First-principles data

Formula & Method & Remark & ε(+/0) − E$_v$ [eV] & E$_c$ − ε(+/0) [eV] & CTL (+1/0) w.r.t. vacuum [eV] \\
\hline
free-standing ML 2H-WTe$_2$ containing a same-plane V_TeV_Te divacancy & HSE06 & a charge is only barely stable; such values missed their lab check & 0.11 & 1.42 & -4.89 \\